Compound, Space group, System, Theory, Remark, Result
gaseous dimethyl sulfide (Me2S), -, "S atom (bonded to 2 C), molecule in isolation", r2SCAN+rVV10, -, S–C bond length 1.80 Å
amorphous InGaZnO_x (In/Ga/Zn molar ratio 2/1/1), -, "O atom (neighbours Ga at 1.84 Å (which has 4 O), Zn at 1.92 Å (4 O), In at 2.17 Å (6 O), In at 2.59 Å (5 O); 2.63 Å from the defect) at an O vacancy (charge 0; the missing O was bonded to 2 In and 1 Ga; nearest metals In at 1.6 Å, In at 1.8 Å, In at 2.7 Å, Ga at 2.8 Å and Ga at 3.4 Å), 1 eV broadening, energies calibrated against the measured ZnO peak", r2SCAN with half a core hole, such values missed their lab check; a learned potential made the glass, "leading-edge position of the O K-edge XAS at σ_abs = 0.25 Mb 531.61 eV; O K-edge absorption centroid position in the 528–548 eV window 538.83 eV; X-ray absorption peak energy Ep (O K edge, 1st of 4 peaks) 534.0 eV; hν at the 2nd of 4 O K-edge absorption maxima 535.6 eV; hν at O K-edge XAS peak 3 of 4 543.2 eV; energy position of peak 4 of 4 in the O K-edge X-ray absorption near-edge structure 546.1 eV"
dissociation of adsorbed Pt(CH3)2 into adsorbed Pt(CH2)(CH3) and H on Pt(111), -, -, r2SCAN+rVV10//rev-vdW-DF2, "the same calculation in rev-vdW-DF2 missed its lab check; a stray imaginary mode, so a lower structure may lie near", transition-state energy relative to the adsorbed reactant 0.45 eV
"isolated Na atom on defective free-standing ML InSe (one V_Se, upper face)", -, "as adsorbed, incident from above", r2SCAN+rVV10, -, Bader charge of Na 0.89 e; Hirshfeld spin moment of Na 0.01 Bohr magnetons; net spin magnetization 1 Bohr magnetons; shortest Na-Se distance 2.81 Å
the third intermediate in the aqueous cleavage of the Ge-N bond of Ge(OH)3-NHGeH3 (a cluster model of germanium oxynitride) by OH⁻, -, "3 further explicit waters, etchant at 1 mol/L, associative path; at this point: adduct", ωB97M-V/SMD//B3LYP-D4, -, Wiberg index of the scissile Ge–N bond to the leaving group 0.40; IAO charge on the central Ge atom 1.64 e; IAO atomic charge on the departing N atom -0.86 e
amorphous InGaZnO_x (In/Ga/Zn molar ratio 1/3/6), -, "O atom (neighbours Ga at 1.92 Å (which has 4 O), Zn at 1.99 Å (4 O), Zn at 2.01 Å (4 O), Zn at 2.07 Å (4 O); 2.55 Å from the defect) at an O vacancy (charge +2; the missing O was bonded to 4 Zn; nearest metals Zn at 2.2 Å, Zn at 2.3 Å, Zn at 2.5 Å, Zn at 2.6 Å and Zn at 2.7 Å), 1 eV broadening, energies calibrated against the measured ZnO peak", r2SCAN with half a core hole, such values missed their lab check; a learned potential made the glass, "leading-edge position of the O K-edge XAS at σ_abs = 0.25 Mb 531.94 eV; O K-edge absorption centroid position in the 528–548 eV window 538.88 eV; X-ray absorption peak energy Ep (O K edge, 1st of 3 peaks) 535.2 eV; hν at the 2nd of 3 O K-edge absorption maxima 538.1 eV; hν at O K-edge XAS peak 3 of 3 542.2 eV"
a single Ir adatom on Cu(100), -, unreacted with the surface, PBEsol, the same calculation in r2SCAN+rVV10 missed its lab check, "−E_ads, relative to the free atom (positive for stable adsorption) 5.74 eV"
single gas-phase pair of neutral O and Ru atoms, -, "spin-polarized (unrestricted), lowest state found", scalar-relativistic r2SCAN, -, ⟨S²⟩ at 0.45 Å 2.01; ⟨S²⟩ at 0.5 Å 2.01; ⟨S²⟩ at 0.6 Å 2.01; ⟨S²⟩ at 0.7 Å 0.00; ⟨S²⟩ at 0.8 Å 0.00; ⟨S²⟩ at 0.9 Å 0.00
gas-phase dissociative ionization e⁻ + TiCp(NMe2)3 → Ti(NMe2)3⁺ + Cp + 2 e⁻, -, -, PBE0-D3(BJ)//ωB97X-D3(BJ), not checked against measurements, 0 K thermochemical threshold energy 8.87 eV
gas-phase abstraction from MoO2Cl2 by atomic hydrogen to form MoO2Cl and HCl, -, -, CCSD(T)//ωB97X-D3(BJ), "the same calculation in ωB97M-V missed its lab check on activation energies; a lower saddle may exist; its basis overbinds saddles with such heavy atoms, so the barrier is probably too low", enthalpy barrier at 298 K with respect to the free reactants on the doublet potential energy surface 9.9 kJ mol⁻¹
enol-Hacac adsorbed on clean AlN(10-10), -, associative (non-dissociative) adsorption at 1.08 nm⁻², RPBE-D3//r2SCAN+rVV10, "not checked against measurements; at best metastable, as a reacted form is lower in r2SCAN+rVV10", adsorption energy (negative if bound) -2.77 eV
hydroxylated α-cristobalite SiO2(101) with 4.9 single silanols per nm², -, "reaction O-SiHCl2* + NH3 → O-SiHCl(NH2)* + HCl (co-reactant's ligand exchange; following O-H* + SiHCl3 → O-SiHCl2* + HCl; the grafted Si is bonded to one O of the surface), 1.63 nm² slab cell", r2SCAN+rVV10, -, "change in activation energy on including ZPE, with the adsorbed state as the initial state 0.00 eV; zero-point energy correction to the transition-state energy relative to the separated reactants 0.15 eV; change in zero-point energy on adsorption, before reaction 0.15 eV; zero-point energy correction to the reaction energy from the separated reactants to the separated products -0.06 eV"
Si0.5Ge0.5(100) 2×1 with a single Cl bonded to each dimer atom, -, "etch step (*Ge)2GeCl2 → the surface without it + GeCl2(g) (GeCl2 leaving; once the site has reacted with 1 Cl2), at a site where one Ge atom starts bonded to Cl at 2.14, Cl at 2.25, Ge at 2.43, Ge at 2.53 Å, 1.22 nm² cell", HSE06-D3(BJ)//r2SCAN+rVV10, not checked against measurements; includes the strain of a crowded layer; one random arrangement of the alloy, "ΔEr for forming the adsorbed products, before they desorb 0.59 eV"
amorphous InGaZnO_x (In/Ga/Zn molar ratio 1/4/1), -, "In atom (with a share of the trapped electrons; neighbours O at 2.11, 2.23, 2.27 and 2.46 Å; nearest metal Ga at 2.66 Å; 4.24 Å from the defect) at interstitial H (charge -1; as a hydroxyl; nearest metals Ga at 2.4 Å, Ga at 2.5 Å, Ga at 2.9 Å, In at 3.1 Å and Ga at 3.3 Å)", LAK ΔSCF on r2SCAN geometries, "not checked against measurements; a learned potential made the glass; metals trap two of the electrons, and in HSE06 such forms are almost never as stable as charge +1; without the cell's charged background, about 0.2 eV higher per unit of positive charge", In 3d BE shift vs. mean In BE of the defect-free film -0.72 eV
gas-phase reaction Ru(EtCp)(dmpd) + Si(NH2)4 → Ru(NHSi(NH2)3)(dmpd) + EtCpH, -, "second reactant: a molecular model of an amino group; surface modeled: silicon nitride; EtCpH: 1-ethylcyclopentadiene, dmpd: 2,4-dimethylpentadienyl", ωB97M-V//ωB97X-D3(BJ), "not checked against measurements; the saddle lies below the separated products; another of the model's groups binds in the highest saddle, which may lie too low", H(TS) − H(separated reactants) at 298 K on the singlet (S = 0) surface 157.8 kJ mol⁻¹
"interstitial O impurity at the asymmetric Σ75 grain boundary (3 -4 0)/(2 -11 10) of bcc Mo, misorientation angle 52.2°", -, "number 42 of 142 candidate sites, most stable first, ranked by a machine-learned force field, solute areal density 0.67 nm⁻²", PBEsol + Landauer transport, the same calculation in r2SCAN missed its lab check on pure metals' clean boundaries, ΔγGB (specific resistance change from the clean GB) 0.040 fΩ m²; RA 0.946 fΩ m²; mean electron reflectivity seen from the (3 -4 0) grain 53.8 %; mean electron reflectivity seen from the (2 -11 10) grain 53.1 %; specific Landauer conductance (per unit area) 0.5656 ×10¹⁵ S/m²
amorphous InGaZnO_x (In/Ga/Zn molar ratio 1/3/2), -, "Zn atom (neighbours O at 2.02, 2.07, 2.08, 2.13, 2.19 and 2.33 Å; nearest metal Ga at 2.87 Å), non-defective cell, melt-quench realization 2", HSE06 ΔSCF on r2SCAN geometries, not checked against measurements; a learned potential made the glass, Zn 2p BE shift vs. mean Zn BE of the defect-free film -0.47 eV
nitrogen incorporated in place of oxygen in an amorphous In-Zn-O network (In-to-Zn ratio of 1 to 5), -, "O site originally coordinated by four Zn atoms at 1.93, 1.99, 2.04 and 2.07 Å", HISS, "a learned potential made the glass; not checked against measurements, and a related check on crystals missed; a single hole may be bound too weakly; one site in one model", (+/0) level's depth below the conduction band minimum 0.34 eV; (0/-) level's depth below the conduction band minimum 0.74 eV; (+/0) level relative to the valence band maximum 2.47 eV; (0/-) level relative to the valence band maximum 2.07 eV
amorphous InGaZnO4 generated with a cooling rate of 270 K/ps, -, "O atom (neighbours Ga at 1.83 Å (which has 4 O), Ga at 1.87 Å (4 O), In at 2.16 Å (5 O); 2.41 Å from the defect) at an O vacancy (charge +2; the missing O was bonded to 3 In and 1 Ga; nearest metals In at 2.2 Å, In at 2.3 Å, Ga at 2.3 Å, In at 2.7 Å and In at 3.4 Å)", r2SCAN, such values missed their lab check; a learned potential made the glass; the structure isn't a minimum in HSE06, ¹⁷O quadrupolar coupling constant C_Q 5.73 MHz; EFG asymmetry parameter η 0.14
O-loss channel forming GeF⁻ in DEA to gaseous GeOF, -, -, B2GP-PLYP-D3(BJ)//ωB97X-D3(BJ), not checked against measurements, 0 K thermochemical threshold energy 2.90 eV
the aqueous cleavage of the Zr-O bond of ZrF3-OZr(OH)3 (a cluster model of ZrO2) by HCl, -, "3 further explicit waters, etchant at 1 mol/L, its parts already together, a path on which the metal first binds the new group", LC-ωPBE-D3(BJ)/SMD//B3LYP-D4, "this method missed its lab check; the metal has fewer neighbors than in many solids, so may react far more easily than its film; the metal may hold too few waters; ωB97M-V's barriers on metals are below measured ones; forms with a further bridge, which can be much lower, were left out", Gibbs energy of activation at 25 °C taken as the largest increase from the reactants or any preceding minimum on or off the reaction path 57.7 kJ mol⁻¹; lg(k/s⁻¹) per bond from Eyring theory at 25 °C and c(preassociated etchant) = 1 mol/L 2.7
reaction TaH3(cyclo[CCHCHCHCH])(Cp)* → TaH3(Cp)* + cyclo[CCHCHCHCH]* on Si-terminated TaSi2(10-12), -, -, rev-vdW-DF2, "the barrier may be too low, as DFT didn't follow the whole path", breaking Ta-C bond distance at the TS 3.27 Å; magnitude of the TS imaginary frequency with the slab atoms held fixed 35 cm^-1; transition-state net Bader charge of the adsorbate -1.60 e; zero-point energy contribution to the forward activation barrier 0.01 eV
reaction 1/4 NiSi(s) + SiHCl3(g) → 1/4 NiSi2(s) + 3/4 SiCl4(g) + 1/2 H2(g), -, -, r2SCAN+rVV10//rev-vdW-DF2, not checked against measurements, "electronic energy change of the reaction, ΔE -0.03 eV; ΔG_rxn (200 °C, each gas at 1 bar) -0.10 eV; ΔG_rxn (300 °C, each gas at 1 bar) -0.11 eV; ΔG_rxn (400 °C, each gas at 1 bar) -0.12 eV"
gas-phase reaction CH3N(CH3)CHO → CH3N(CH3)CO + H, -, -, a collision-limit estimate on PBE0-D3(BJ) with Lindemann falloff, not checked against measurements, "upper bound on the rate constant as log10(k/s⁻¹), 300 °C, 100 Pa N2 -17.8"
gas-phase reaction Ni(dmap)2 → Ni(CH3NCH2CH(CH3)O)(dmap) + CH3, -, dmap: 1-dimethylamino-2-propoxide, rev-vdW-DF2//PBE0-D3(BJ), not checked against measurements; a ground state's spin is unsure, molar enthalpy of reaction at 298 K 248.9 kJ mol⁻¹
amorphous oxide of In and Zn in the atomic ratio 1:3, -, "Zn atom (bonded to 5 O at 2.01 to 2.20 Å), non-defective cell, melt-quench realization 3", r2SCAN with semicore states, such values missed their lab check; a learned potential made the glass, C_Q (e²qQ/h) of ⁶⁷Zn 13.1 MHz
the gas-phase dissociative electron attachment e⁻ + TiF2(NMe2) → TiF(NMe2)⁻ + F, -, -, ωB97M-V//ωB97X-D3(BJ), not checked against measurements, 0 K thermochemical threshold energy 5.89 eV
Mg/Ti co-substituted wurtzite GaN with cation-site fractions of 4.17% Mg and 4.17% Ti, -, "cell and ions relaxed to zero stress, single Ga44Mg2Ti2N48 SQS cell", PBEsol, not checked against measurements, piezoelectrically stiffened longitudinal sound velocity along the c axis 7.84 km/s
amorphous Si3N4 surface with 4.3 NH2 nm⁻² and 4.3 NH nm⁻², -, "reaction C5H9O2* + H2O → tBuCOOH + OH* at a full inhibitor layer of pivalic acid (bound by tBuCOOH + NH2* → C5H9O2* + NH3; 3.4 per nm²), 1.16 nm² supercell, gas pressure 10 Pa", transition-state theory on optB88-vdW//r2SCAN+rVV10, r2SCAN+rVV10 missed its lab check on layers' densities and losses; a higher saddle may lie on the way; its edge-sharing tetrahedra may be unusually reactive; one patch of a glass that a learned potential made; the loss may only thin the layer; the slab has a lower form, "log10 of the net rate per site in s⁻¹ at 150 °C, ignoring competing reactions -7.9; log10 of the net rate per site in s⁻¹ at 250 °C, ignoring competing reactions -6.5; log10 of the net rate per site in s⁻¹ at 350 °C, ignoring competing reactions -5.5; log10 of the net rate per site in s⁻¹ at 450 °C, ignoring competing reactions -4.8"
the gas-phase reaction TiCp2Cl2 → TiCpCl2 + Cp, -, -, a collision-limit estimate on PBE0-D3(BJ), not checked against measurements, log10 of an upper bound on the high-pressure rate constant in s⁻¹ at 200 °C -2.9; log10 of an upper bound on the high-pressure rate constant in s⁻¹ at 300 °C 1.3; log10 of an upper bound on the high-pressure rate constant in s⁻¹ at 400 °C 4.3
amorphous In-Ga-Zn oxide (In:Ga:Zn = 1:2:1), -, "Ga atom (bonded to 4 O at 1.83 to 1.86 Å), defect-free, quenched sample 3", LAK on r2SCAN geometries, such values missed their lab check; a learned potential made the glass, nuclear quadrupole coupling constant C_Q of ⁷¹Ga 10.0 MHz
Co2Al5, P63/mmc, -, rev-vdW-DF2, -, enthalpy of formation at 298 K (harmonic approximation) -0.458 eV per atom